Simulation summary

Mg3VRh4 (#166) by DFT-PBEsol -> DOS near E_F (about ±0.4 eV) 0.469 states/eV per atom
Au3Al2 (Pnma), (100) surface, 17.9 Å film by HSEsol (remark: doubtful: it includes the strain energy of another functional's geometry) -> surface energy 1.50 J/m2
Ni5SiSe2 (#139), freestanding sheet, 2 layers by HSEsol -> calculated band gap 0.00 eV
MgMnC2O6 (#148), neutral Mg antisite on the Mn site, 40-atom cell by DFT (r2SCAN) -> net spin magnetic moment per cell 15 μ_B, largest atomic spin magnetic moment 4.455 μ_B
HgZn2Te3 (#44) by DFT (LDA) (remark: doubtful: it includes the strain energy of another functional's geometry) -> enthalpy of formation -0.29 eV per atom
RhPd2In6 (#164), (10-10) slab, 7.8 Å film by WC -> electron work function 4.00 eV
CoPt2Cu (#166), (11-20) slab, 13.4 Å film by DFT-PBEsol -> DOS near E_F (about ±0.2 eV) 0.962 states/eV per atom, spin polarization ratio near the Fermi energy -49.83 %, largest atomic spin magnetic moment 2.068 μ_B
Mg4Co (#15), (001) slab, 7.8 Å film by DFT (r2SCAN) -> DOS near E_F (about ±0.2 eV) 0.456 states/eV per atom, spin polarization ratio near the Fermi energy -5.48 %, largest atomic spin magnetic moment 1.360 μ_B
Ca2SnS2O2 (Pbam) by DFT-PBEsol (remark: doubtful: the cell and its end members may not have kept one structure) -> excess enthalpy over a mechanical mixture of Pbam Ca2SnO4 and Pbam Ca2SnS4 189.6 meV atom⁻¹
Ta4MnSi (#124), (101) slab, 3.9 Å film by DFT (r2SCAN) -> mean nearest-neighbor separation 2.467 angstrom, separation of the film's two opposite outermost atomic planes 3.006 angstrom, minimum interatomic distance 2.252 angstrom
NiGaSn (#216), neutral missing Ni atom, 24-atom cell, from the pure elements by DFT (LDA) (remark: doubtful: it includes the strain energy of another functional's geometry) -> E_form 1.03 eV
MnNi14Sn (#123), neutral missing Ni atom (site 5 of 5), 32-atom cell, from the pure elements by DFT (r2SCAN) (remark: doubtful) -> E_form 1.32 eV
FrRb2Br3 (#164) by PET-MAD-S 1.6 (machine-learned potential) (remark: without LO-TO splitting) -> maximum zone-center phonon frequency (no LO-TO splitting) 96 cm-1
Ti6CN2O3 (#12), (100) slab, 6.4 Å film by MACE-MPA-0 (machine-learned potential) -> surface energy 1.23 J/m2
Mg3Rh2PdIn3 (#189), neutral Mg antisite on the In site, 27-atom cell, from the pure elements by hybrid DFT (HSE06) (remark: doubtful: it includes the strain energy of another functional's geometry) -> E_form 0.07 eV
SiO2 (Pmma), neutral Si vacancy (site 1 of 2), 36-atom cell by DFT (LDA) -> net spin magnetic moment per cell 4 μ_B, largest atomic spin magnetic moment 0.539 μ_B
ordered RbNa2As0.5P0.5 (#25) by hybrid DFT (HSE06) -> excess enthalpy over a mechanical mixture of Pmmn RbNa2P and Pmmn RbNa2As 1.047 meV atom⁻¹
BaMg2Au (#63) by hybrid DFT (HSE06) -> DOS near E_F (about ±0.2 eV) 0.475 states/eV per atom
PdF2 (Pa-3) by DFT-PBEsol -> DOS near E_F (about ±0.4 eV) 0.718 states/eV per atom
CdAl4AsP3S (#6) by DFT (r2SCAN) -> electron effective mass m* 0.34 m_0
Ba3SiCl2 (#71), (100) slab, 4.7 Å film by DFT-PBEsol -> surface energy 0.47 J/m2
BeCdSn2As4 (#121) by vdW-DF3-opt2 (remark: doubtful: it includes the strain energy of another functional's geometry) -> enthalpy of formation -0.15 eV per atom
LaYO3 (#191), (10-11) slab, 12.1 Å film by HSE12 (remark: doubtful: it includes the strain energy of another functional's geometry) -> surface energy 0.75 J/m2
ordered InP0.25As0.75 (#6) by DFT (r2SCAN) -> length of lattice vector a 7.022 angstrom, lattice parameter b 4.271 angstrom, c-axis lattice parameter 7.406 angstrom